trigonal Pt2ZrSe4Te2 (P3m1, No. 156) / r²SCAN+D3(BJ)-ATM / near-Fermi-level density of states (DOS, window half-width ≈ 0.4 eV): 0.211 states/eV per atom
stannite ZnCu2GeS4, niobium substituting for germanium (NbGe), substitution level 1/5 / r²SCAN+rVV10 / calculated largest energy gap near the Fermi level: 0.553 eV / calculated energy separation between the highest filled and lowest empty states: 0.553 eV [expt.: undoped ZnCu2GeS4 (stannite, I-42m): band gap 2.25 eV (300 K, direct)]